{"formula": "Ru (elemental ruthenium)", "sg": "P63/mmc", "case": "Mg_Ru + O_i defect complex, supercell: 96 sites, separation: 1.84 Å, shared host neighbors: none, Ru neighbors of O: 3", "xc": "r2SCAN", "relaxation volume change ΔV_rel on pairing [Å³]": -1.5, "maximum host-atom displacement [angstrom]": 0.31, "q_Bader(Mg) [e]": 1.55, "shortest magnesium-ruthenium distance [angstrom]": 2.56, "displacement of Mg from the ideal lattice site [angstrom]": 0.25, "q_Bader(O) [e]": -1.07}
{"formula": "single manganese adatom on aluminum (111) subjected to 1.5% in-plane biaxial compression", "xc": "r2SCAN+rVV10", "shortest distance to an Al atom at the most stable adsorption site [angstrom]": 2.62, "adsorption height at the most stable site, measured from the clean surface's topmost atom [angstrom]": 1.98, "adatom local spin magnetic moment, magnitude, by Hirshfeld analysis at the energetically most favourable site [μ_B]": 4.73, "hcp-site energy referenced to the fcc site [eV]": -0.030}
{"formula": "a shorted capacitor of wurtzite Al0.67Sc0.33N (0001) between Ti-ended TiN(111) electrodes", "case": "8 cation planes thick, ordered alloy with zigzag chains of the rarer cation, rock-salt TiN strained to fit the film, abrupt single-domain model, with 1/3 H added for each outermost cation at its top interface, at the top electrode", "xc": "RPBE on r2SCAN+rVV10 geometries", "remark": "the same calculation in r2SCAN+rVV10 missed its lab check; the electrode is strained by up to 5.6%; includes any change in the interface's bonding", "ferroelectric modulation of the electron barrier height (polarisation away from minus towards the electrode) [eV]": -0.67}
{"formula": "N(CH3)3/η2-CuAl(001) (Al/Cu-terminated, b < c < a setting)", "case": "periodic surface cell of 1.23 square nanometres", "xc": "rev-vdW-DF2", "remark": "not checked against measurements", "mean adsorption energy (per adsorbate, negative for favorable adsorption) at a surface density of 0.8 nm⁻² [eV]": -1.25, "mean adsorption energy (per adsorbate, negative for favorable adsorption) at a surface density of 1.6 nm⁻² [eV]": -1.19, "mean adsorption energy (per adsorbate, negative for favorable adsorption) at a surface density of 2.4 nm⁻² [eV]": -1.11}
{"formula": "amorphous In-Ga-Zn oxide (In:Ga:Zn = 2:1:3)", "case": "In atom (bonded to 5 O at 2.04 to 2.26 Å), defect-free, quenched sample 5", "xc": "HSE06 on r2SCAN geometries", "remark": "such values missed their lab check, which had only other elements; a learned potential made the glass", "indium-115 quadrupolar coupling C_Q [MHz]": 290}
{"formula": "α-cristobalite SiO2(101) surface with 4.9 single silanol groups per nm²", "case": "band of the O-H stretch of weakly hydrogen-bonded OH bonded to Si (the 2nd highest in wavenumber of 3 such; one mode per cell) at the reacting site after the step O-H* + HfI4 → O-HfI3* + HI, slab model with a cell area of 1.6 nm²", "xc": "PBEsol", "remark": "the product may have lower forms", "average length of the bonds undergoing the stretching vibration [angstrom]": 0.983}
{"formula": "bare MgO(100) surface with no adsorbates", "case": "band of the antisymmetric C-H stretch of CH3 bonded to Si (4 modes per cell) at the reacting site after the step SiMe3(NMe2) → SiMe3* + NMe2*, slab model with a cell area of 1.4 nm²", "xc": "rev-vdW-DF2", "remark": "not checked against measurements; the product may have lower forms", "absolute IR intensity A per cell (E-field perpendicular to the surface) [km/mol]": 6.3}
{"formula": "freestanding Al2O3 thin film with (001) surfaces and 6 cation layers derived from the bulk θ structure (C2/m)", "case": "Miller indices based on a 11.8 × 2.9 × 5.6 Å unit cell, relaxed in-plane lattice constants, areas taken before relaxation, unpassivated", "xc": "HSE06 on r2SCAN+rVV10 geometries", "remark": "not checked against measurements; the k-mesh can miss a band edge", "electron affinity measured from the bulk EC to the mean of the two surface vacuum levels [eV]": 4.41}